Calculated properties

Calculations on Nb4CoRh3 (Fmm2, #42) with HSE12s+SOC (remark: doubtful: it includes the strain energy of another functional's geometry) yield a ΔH_mix relative to NbRh (Pmma) and NbCo (Pmma) of 16.07 meV/atom.